1. hydrolytic cleavage of the Si–O bond in aqueous Si(OH)F2-OH, microsolvated by 3 additional waters, in pure water, associative channel: ωB97M-V/SMD//B3LYP-D4 (remark: this method missed its lab check; the change with temperature is unreliable) Gibbs free energy of activation ΔG‡ at 80 °C for the greatest climb from the reactants or any previously reached minimum 39.4 kJ mol⁻¹, log10 of the Eyring rate constant per bond (s⁻¹) in pure water at 80 °C 7.0, Gibbs free energy of activation ΔG‡ at 160 °C for the greatest climb from the reactants or any previously reached minimum 54.3 kJ mol⁻¹, log10 of the Eyring rate constant per bond (s⁻¹) in pure water at 160 °C 6.4
2. aqueous-phase hydrolysis of the Sn-O linkage by H3O⁺ in the SnF3-OSn(OH)3 cluster representing SnO2, 1 M etchant, +3 explicit H2O, hydrolytic cleavage: ωB97M-V/SMD//B3LYP-D4 (remark: this method missed its lab check; the change with temperature is unreliable; the metal has fewer neighbors than in many solids, so may react far more easily than its film; the metal may hold too few waters; ωB97M-V's barriers on metals are below measured ones; forms with a further bridge, which can be much lower, were left out) Gibbs free energy of activation ΔG‡ at 80 °C for the greatest climb from the reactants or any previously reached minimum 65.9 kJ mol⁻¹, decadic logarithm of the Eyring–Polanyi rate per bond in s⁻¹ at 80 °C with etchant at 1 mol dm⁻³ 3.1, Gibbs free energy of activation ΔG‡ at 160 °C for the greatest climb from the reactants or any previously reached minimum 66.8 kJ mol⁻¹, decadic logarithm of the Eyring–Polanyi rate per bond in s⁻¹ at 160 °C with etchant at 1 mol dm⁻³ 4.9
3. reaction in which water breaks the Si-H bond of aqueous SiH2(OH)-H, microsolvated by 3 additional waters, in pure water, associative channel: ωB97M-V/SMD//B3LYP-D4 (remark: this method missed its lab check; the change with temperature is unreliable) Gibbs free energy of activation ΔG‡ at 80 °C for the greatest climb from the reactants or any previously reached minimum 117.2 kJ mol⁻¹, log10 of the Eyring rate constant per bond (s⁻¹) in pure water at 80 °C -4.5, Gibbs free energy of activation ΔG‡ at 160 °C for the greatest climb from the reactants or any previously reached minimum 130.3 kJ mol⁻¹, log10 of the Eyring rate constant per bond (s⁻¹) in pure water at 160 °C -2.8
4. splitting of the silicon model compound Si(OH)3-Si(SiH3)3 at the Si-Si bond by the OH⁻ anion in water, with 3 extra explicit water molecules and 1 M etchant, via an associative route: ωB97M-V/SMD//B3LYP-D4 (remark: this method missed its lab check; the change with temperature is unreliable) Gibbs free energy of activation ΔG‡ at 80 °C for the greatest climb from the reactants or any previously reached minimum 54.4 kJ mol⁻¹, decadic logarithm of the Eyring–Polanyi rate per bond in s⁻¹ at 80 °C with etchant at 1 mol dm⁻³ 4.8
5. aqueous cleavage of the Ge-O bond of GeH2(GeH3)-OH (a cluster model of germanium) by OH⁻, with 3 extra explicit water molecules and 1 M etchant, via an associative route: ωB97M-V/SMD//B3LYP-D4 (remark: this method missed its lab check; the change with temperature is unreliable) Gibbs free energy of activation ΔG‡ at 80 °C for the greatest climb from the reactants or any previously reached minimum 51.4 kJ mol⁻¹, decadic logarithm of the Eyring–Polanyi rate per bond in s⁻¹ at 80 °C with etchant at 1 mol dm⁻³ 5.3
6. aqueous Si-Si bond cleavage of SiH-Si by OH⁻ plus N(CH3)4⁺, ten-atom silicon cage capped with H, corner site, as on the (111) face (cluster model), reactants plus 3 explicit H2O, preformed etchant complex conc. 1 M, associative mechanism: ωB97M-V/SMD//B3LYP-D4 (remark: this method missed its lab check; the change with temperature is unreliable) Gibbs free energy of activation ΔG‡ at 80 °C for the greatest climb from the reactants or any previously reached minimum 61.1 kJ mol⁻¹, log10 of the Eyring rate constant per bond (s⁻¹) at 80 °C and 1 M preassociated etchant 3.8
7. the aqueous oxidation of the Si-H bond of Si(SiH3)F2-H (a cluster model of silicon) by ClO⁻, 3 further explicit waters, etchant at 1 mol/L, multistep oxidation: ωB97M-V/SMD//B3LYP-D4 (remark: this method missed its lab check; the change with temperature is unreliable; only the oxidant's O transfer was searched, and its Cl transfer may be much faster) Gibbs free energy of activation ΔG‡ at 80 °C for the greatest climb from the reactants or any previously reached minimum 57.0 kJ mol⁻¹, decadic logarithm of the Eyring–Polanyi rate per bond in s⁻¹ at 80 °C with etchant at 1 mol dm⁻³ 4.4
8. the aqueous cleavage of the Si-O bond of Si(OH)3-OGe(OH)3 (a cluster model of SiGe's oxide) by H3PO4 with H3O⁺, 3 further explicit waters, etchant at 1 mol/L, its parts already together, associative path: ωB97M-V/SMD//B3LYP-D4 (remark: this method missed its lab check; the change with temperature is unreliable) Gibbs free energy of activation ΔG‡ at 80 °C for the greatest climb from the reactants or any previously reached minimum 74.7 kJ mol⁻¹, log10 of the Eyring rate constant per bond (s⁻¹) at 80 °C and 1 M preassociated etchant 1.8, Gibbs free energy of activation ΔG‡ at 160 °C for the greatest climb from the reactants or any previously reached minimum 94.3 kJ mol⁻¹, log10 of the Eyring rate constant per bond (s⁻¹) at 160 °C and 1 M preassociated etchant 1.6
9. the aqueous cleavage of the Si-H bond of Si(OH)3-H by HF with H3O⁺, 3 further explicit waters, etchant at 1 mol/L, its parts already together, associative path: ωB97M-V/SMD//B3LYP-D4 (remark: this method missed its lab check; the change with temperature is unreliable) Gibbs free energy of activation ΔG‡ at 80 °C for the greatest climb from the reactants or any previously reached minimum 83.4 kJ mol⁻¹, log10 of the Eyring rate constant per bond (s⁻¹) at 80 °C and 1 M preassociated etchant 0.5
10. wet-etch step in which H3PO4 in water breaks the Si-O bond of the SiO2 cluster model Si(OH)2F-OSiH3, with 4 extra explicit water molecules and 1 M etchant, via an associative route: ωB97M-V/SMD//B3LYP-D4 (remark: this method missed its lab check; the change with temperature is unreliable) Gibbs free energy of activation ΔG‡ at 80 °C for the greatest climb from the reactants or any previously reached minimum 75.3 kJ mol⁻¹, decadic logarithm of the Eyring–Polanyi rate per bond in s⁻¹ at 80 °C with etchant at 1 mol dm⁻³ 1.7, Gibbs free energy of activation ΔG‡ at 160 °C for the greatest climb from the reactants or any previously reached minimum 92.2 kJ mol⁻¹, decadic logarithm of the Eyring–Polanyi rate per bond in s⁻¹ at 160 °C with etchant at 1 mol dm⁻³ 1.8
11. aqueous cleavage of the Si-O bond of Si(OH)2-O in the ring Si(OH)2O(SiH2O)4 (a cluster model of SiO2) by H2PO4⁻, with 3 extra explicit water molecules and 1 M etchant, via an associative route: ωB97M-V/SMD//B3LYP-D4 (remark: this method missed its lab check; the change with temperature is unreliable) Gibbs free energy of activation ΔG‡ at 80 °C for the greatest climb from the reactants or any previously reached minimum 61.9 kJ mol⁻¹, decadic logarithm of the Eyring–Polanyi rate per bond in s⁻¹ at 80 °C with etchant at 1 mol dm⁻³ 3.7, Gibbs free energy of activation ΔG‡ at 160 °C for the greatest climb from the reactants or any previously reached minimum 79.4 kJ mol⁻¹, decadic logarithm of the Eyring–Polanyi rate per bond in s⁻¹ at 160 °C with etchant at 1 mol dm⁻³ 3.4
12. the aqueous cleavage of the In-O bond of In(OH)2(H2O)-OZn(OH)(H2O)2 (a cluster model of an oxide of In, Ga, Zn or Sn, such as IGZO or ITO) by HF, 3 further explicit waters, etchant at 1 mol/L, a path on which the metal first binds the new group: ωB97M-V/SMD//B3LYP-D4 (remark: this method missed its lab check; the change with temperature is unreliable; the metal has fewer neighbors than in many solids, so may react far more easily than its film; the metal may hold too few waters; ωB97M-V's barriers on metals are below measured ones; forms with a further bridge, which can be much lower, were left out) Gibbs free energy of activation ΔG‡ at 80 °C for the greatest climb from the reactants or any previously reached minimum 35.2 kJ mol⁻¹, decadic logarithm of the Eyring–Polanyi rate per bond in s⁻¹ at 80 °C with etchant at 1 mol dm⁻³ 7.7
13. aqueous cleavage of the Si-O bond of Si(OSiH3)2(O⁻)-OSiH3 (a cluster model of SiO2 in an alkali) by water (helped by H3PO4), with 3 extra explicit water molecules and 1 M etchant, via an associative route: ωB97M-V/SMD//B3LYP-D4 (remark: this method missed its lab check; the change with temperature is unreliable) Gibbs free energy of activation ΔG‡ at 80 °C for the greatest climb from the reactants or any previously reached minimum 56.9 kJ mol⁻¹, decadic logarithm of the Eyring–Polanyi rate per bond in s⁻¹ at 80 °C with etchant at 1 mol dm⁻³ 4.5, Gibbs free energy of activation ΔG‡ at 160 °C for the greatest climb from the reactants or any previously reached minimum 60.6 kJ mol⁻¹, decadic logarithm of the Eyring–Polanyi rate per bond in s⁻¹ at 160 °C with etchant at 1 mol dm⁻³ 5.6
14. the aqueous oxidation of the Ge-Si bond of GeH2(SiH3)-SiH3 (a cluster model of SiGe) by H2O2, no further explicit waters, etchant at 1 mol/L, one-step oxidation: ωB97M-V/SMD//B3LYP-D4 (remark: this method missed its lab check; the change with temperature is unreliable; ωB97M-V's barriers for Ge and SiGe are far above those from measured etch rates) Gibbs free energy of activation ΔG‡ at 80 °C for the greatest climb from the reactants or any previously reached minimum 166.4 kJ mol⁻¹, decadic logarithm of the Eyring–Polanyi rate per bond in s⁻¹ at 80 °C with etchant at 1 mol dm⁻³ -11.8
15. the aqueous cleavage of the B-O bond of B(OH)F-OSi(OH)3 (a cluster model of borosilicate glass) by water (helped by NH3), 3 further explicit waters, etchant at 1 mol/L, associative path: ωB97M-V/SMD//B3LYP-D4 (remark: this method missed its lab check; the change with temperature is unreliable) Gibbs free energy of activation ΔG‡ at 80 °C for the greatest climb from the reactants or any previously reached minimum 53.7 kJ mol⁻¹, decadic logarithm of the Eyring–Polanyi rate per bond in s⁻¹ at 80 °C with etchant at 1 mol dm⁻³ 4.9
16. water-induced splitting of the Si–N linkage of SiF3-NHSiH3 (a molecular model of silicon nitride) in aqueous media, etchant at 1 mol/L, no additional explicit waters, associative path: ωB97M-V/SMD//B3LYP-D4 (remark: this method missed its lab check; the change with temperature is unreliable; ωB97M-V's Si-N barriers are far below those from measured etch rates) Gibbs free energy of activation ΔG‡ at 80 °C for the greatest climb from the reactants or any previously reached minimum 110.8 kJ mol⁻¹, log10 of the Eyring rate constant per bond (s⁻¹) in pure water at 80 °C -3.5, Gibbs free energy of activation ΔG‡ at 160 °C for the greatest climb from the reactants or any previously reached minimum 119.0 kJ mol⁻¹, log10 of the Eyring rate constant per bond (s⁻¹) in pure water at 160 °C -1.4